First-principles data

* MgHfCoRh in F-43m, No. 216: r2SCAN occupation n_5d per Hf atom 3.2, hafnium 5d band centre (filled states only, Fermi level at zero) -2.49 eV, occupation n_3d per Co atom 8.0, cobalt 3d band centre (filled states only, Fermi level at zero) -1.62 eV, occupation n_4d per Rh atom 8.5, rhodium 4d band centre (filled states only, Fermi level at zero) -2.85 eV
* K3TlY2O6 in C2/m, No. 12: r2SCAN occupation n_3p per K atom 6.0, VBM-referenced center of mass of the occupied K 3p partial DOS -12.10 eV, occupation n_6s per Tl atom 0.9, VBM-referenced center of mass of the occupied Tl 6s partial DOS -4.81 eV, occupation n_6p per Tl atom 0.7, VBM-referenced center of mass of the occupied Tl 6p partial DOS -2.11 eV